Calculated properties

Within r2SCAN+D3(BJ), In2GaTeSe2 (space group P3m1) (-0.8% uniaxial strain along [11-20]) is found to have a lowest zone-center optical phonon frequency (negative if imaginary) of 13.31 1/cm.